Calculated properties

compound; symmetry; case; theory; remark; result; experimental value
hexagonal Cu4Hf3Si2; P-62m; -; r²SCAN; -; formation energy -0.5 eV/atom; -
orthorhombic Ca4HfO8Zr; Pbam; temperature: 300; r²SCAN; -; "lattice thermal conductivity in its best direction at 300 K by the Boltzmann equation in r2SCAN 10.15 W/(m K); mean lattice thermal conductivity with one isotope of each element at 300 K by the Boltzmann equation in r2SCAN 7.12 W/(m K); share of the heat-carrying phonons' scattering that is by four-phonon collisions at 300 K by the Boltzmann equation in r2SCAN 4.7 %; free path beyond which half of the heat is carried at 300 K by the Boltzmann equation in r2SCAN 37.6 nm; lattice thermal conductivity along a at 300 K by the Boltzmann equation in r2SCAN 5.44 W/(m K); lattice thermal conductivity along b at 300 K by the Boltzmann equation in r2SCAN 5.51 W/(m K)"; -
orthorhombic Gd2InO7Sb; Imma; -; r²SCAN; -; volume 13 Å³/atom; -
orthorhombic Cu5RbS3; Pmma; -; r²SCAN; -; formation energy -0.5 eV/atom; -
trigonal Hf3NSc; P3m1; -; r²SCAN; -; net magnetic moment 0.0 μB/atom; -
hexagonal Al3CuSc3Si2; P-62m; (21-31) surface; r²SCAN; -; surface energy 1.5 J/m2; -
tetragonal Te4Ti5; I4/m; (1 2 0) surface; PBEsol; -; surface energy 0.7 J/m2; -
orthorhombic BiO7Y3; Cmcm; -; HSE06; -; calculated least direct gap 3.12 eV; -
cubic barium zirconate; Pm-3m; -; r²SCAN; -; "density 6.18 g/cm³; energy above competing phases -52 meV/atom; cohesive energy 6.85 eV/atom"; density = 6.23 g/cm³ (cubic perovskite, theoretical density)
orthorhombic NbPt2; Immm; gap: HSE06, wavelength: 365, period: 100, width: 30, height: 150; PBEsol, with independent particles; -; "film's refractive index n at 365 nm 3.45; film's extinction coefficient k at 365 nm 3.78"; -
hexagonal GaInO3; -; temperature: 300, grain: 20, mass of: In, mass: 42.3; Boltzmann equation in r2SCAN, with In's mass set to 42.3; -; mean lattice thermal conductivity in grains of 20 nm at 300 K by the Boltzmann equation in r2SCAN, with one element's mass changed 8.64 W/(m K); -
orthorhombic Rh2Si; Pnma; -; r2SCAN+rVV10, for the best-conducting or the mean polarisation; above a zero of ε1 at 1.08 eV that is too damped to count; energy of the lowest plasmon for the best-conducting or the mean polarisation 23.61 eV; -
monoclinic As3SbSi2Zn2; C2; temperature: 600, bands: hse06, doping: 20; Boltzmann transport at a constant relaxation time (r2SCAN's bands fitted to HSE06's, with spin-orbit coupling); -; "Seebeck coefficient with 10²⁰ holes per cm³ at 600 K from the bands alone 176 μV/K; conductivity mass with 10²⁰ holes per cm³ at 600 K 0.46 mₑ; complexity factor with 10²⁰ holes per cm³ at 600 K 2.5; peak power factor with holes at 600 K for 10 fs 25.7 μW/(cm K²); peak power factor with holes at 600 K for 10 fs along the best axis 31.5 μW/(cm K²); ratio of the best axis's peak power factor with holes at 600 K to the worst axis's at that doping 1.4"; -
tetragonal AgSn2Th; P4/mmm; (2 1 1) surface; r²SCAN; -; surface energy 0.9 J/m2; -
InAl2N3; Cmc21; -; PBEsol; -; "least principal strain coefficient in a field along the polar axis -3.0 pC/N; largest coupling of a shear thickness vibration 7.1 %; largest transverse coefficient e31,f of a clamped film 1.14 C/m²; largest harvesting figure e31,f²/ε 11.8 GPa"; -
monoclinic Cs4O5Ru; C2; -; r²SCAN; -; volume 23 Å³/atom; -
tetragonal Au3RbSn4; P4/mmm; -; a learned potential, harmonic, on a structure that the potential relaxed and DFT didn't; -; "lowest optical phonon at Γ (negative if imaginary) by a learned potential 40 cm⁻¹; highest phonon at Γ without the LO shift by a learned potential 142 cm⁻¹; lowest phonon among the waves that double the cell (negative if imaginary) by a learned potential 26 cm⁻¹; most imaginary phonon (negative, or 0 if there is none) by a learned potential 0 cm⁻¹; top of the phonon spectrum by a learned potential 155 cm⁻¹; mean phonon frequency by a learned potential 90 cm⁻¹"; -
monazite-type lead selenate; -; -; r²SCAN; -; lattice thermal conductivity in its best direction at 300 K by the Boltzmann equation in r2SCAN 1.03 W/(m K); -
orthorhombic N4Ni7Sr3; Immm; -; r²SCAN; -; "largest atomic moment 0.53 μB; magnetisation 0.00 T; size of the spin polarisation at Fermi level 0.00 %; lead of parallel spins over the best other order -9 meV per magnetic atom"; -
NaGaTe2; I4/mcm; -; r2SCAN+rVV10; -; "shear modulus 10 GPa; Young's modulus 28 GPa"; -
monoclinic Ag2S5Sr2Zr; C2/m; -; r2SCAN, without spin-orbit coupling, averaged at 300 K, over all directions; -; mean hole mass 0.64 mₑ; -
tetragonal Li2MgO4Ti; I-4m2; -; r²SCAN; -; net magnetic moment 0.0 μB/atom; -
rhombohedral Hg3Nd4; R-3; -; r²SCAN; -; volume 28 Å³/atom; -
monoclinic B4MnMo3; Pm; -; r2SCAN+DMFT at 600 K with a fixed double counting, paramagnetic, with an assumed rate for phonons; -; "resistivity at 600 K by DMFT 67 μΩ cm; Seebeck coefficient at 600 K by DMFT 0.7 μV/K"; -